{"compound": "HfC(001) with a Ta(110) overlayer", "method": "r2SCAN+rVV10", "interface separation energy [J/m^2]": 3.43, "interfacial work of adhesion (bounded above by 2γ of the metal) [J/m^2]": 3.43, "contact angle (CA) [degrees]": 78.5, "interfacial separation [angstrom]": 1.83}
{"compound": "cubic GaAs(111)B deposited on trigonal BaMg2Sb2(0001)", "method": "r2SCAN+rVV10", "work of separation per unit area [J/m^2]": 1.10, "shortest interatomic distance across the interface [angstrom]": 2.60, "interfacial dipole [eV]": 1.32}
{"compound": "cubic NaCl(110) deposited on cubic Y2O3(110)", "method": "r2SCAN+rVV10", "work of separation per unit area [J/m^2]": 1.06, "shortest interatomic distance across the interface [angstrom]": 2.22, "interfacial dipole [eV]": 1.77}
{"compound": "CaCu5-type ThIr5(0001) deposited on hexagonal WSe2(0001)", "method": "r2SCAN+rVV10", "remark": "this method failed a lab check: work of separation", "work of separation per unit area [J/m^2]": 1.23}